According to DFT (r2SCAN), TaNiP (tantalum nickel phosphide) (Pnma) has a ΔHf of -0.81 eV atom⁻¹.
According to DFT (PBE), ZnRhF7 (Imma) (species: F2) has a F2 release energy of 1.91 eV per molecule and a mass loss as F2 in the first decomposition step of 6.3 %.
According to optB86b-vdW, Ba2PdBr2 (P-3m1) has a ΔHf of -1.46 eV atom⁻¹.
At the DFT (PBE) level, CuTe2Cl (P21/c) shows a ρ_calc of 4.78 g/cm3, an energy relative to competing phases of -42 meV atom⁻¹ and a cohesive energy (E_coh) of 2.73 eV atom⁻¹.
According to the RPA on formation and cohesion (on PBEsol's orbitals), LaPt2Ge2 (lanthanum platinum germanide) (P4/nmm) has a RPA-calculated E_form of -0.97 eV atom⁻¹.
According to DFT (PBE), K3Cu3P2 (potassium copper phosphide) (R-3m) has a computed min. direct gap of 1.31 eV.
According to r2SCAN+rVV10, ScPaF8 (scandium protactinium fluoride) (P422) has a volume of 11.8 Å³/atom.
According to DFT (PBE), NbS (P-6m2) has a ΔHf of -0.94 eV atom⁻¹.
According to DFT (r2SCAN), Zr2FeAl3 (R-3m) has a maximum local moment m_max of 2.60 μB, a saturation magnetization of 0.19 T, an unsigned degree of spin polarisation at EF of 23 % and an energetic preference for ferromagnetism over the lowest-lying alternative ordering of 25 meV per magnetic atom.
According to DFT (r2SCAN), TlAgCa2O4 (Cmmm) has a ΔHf of -1.88 eV atom⁻¹.
According to DFT (r2SCAN), intermetallic Fe6ZnGa (Fm-3m) has a ΔHf of -0.06 eV atom⁻¹.
According to r2SCAN+rVV10, rocksalt gadolinium bismuthide has a maximum local moment m_max of 7.10 μB, a saturation magnetization of 0.00 T, an unsigned degree of spin polarisation at EF of 0.0 % and an energetic preference for ferromagnetism over the lowest-lying alternative ordering of -11.7 meV per magnetic atom.
According to DFT (PBE), NaFeAs (P4/nmm) has a ρ_calc of 4.66 g/cm3, an energy relative to competing phases of -22 meV atom⁻¹, a cohesive energy (E_coh) of 3.30 eV atom⁻¹ and a D(EF) of 0.18 per eV per atom.
According to DFT (r2SCAN), ZrCu2Zn3P4 (P2/m) has a G-modulus of 46 GPa and an elastic modulus of 119 GPa.
At the DFT (PBE) level, cesium tetrachloromanganate(II) (P21/m) shows a ΔHf of -1.70 eV atom⁻¹. As measured, Cs2MnCl4 (phase not stated) has a formation enthalpy of -333.8 kcal/mol, or -2.068 eV/atom (298 K, solution calorimetry).
At the DFT (r2SCAN) level, ScZr2Sb (scandium zirconium antimonide) (P42/mmc) shows a net spin moment of 0.01 μ_B/atom.